First-principles data

r2SCAN meta-GGA run on NaFeAlH6 (P312) finished: reaction energy for H2 evolution = 0.28 eV per molecule, first-step weight loss due to H2 release = 3.60 %
r2SCAN meta-GGA run on BaPtI6 (C2/c) finished: formation energy per atom = -0.91 eV atom⁻¹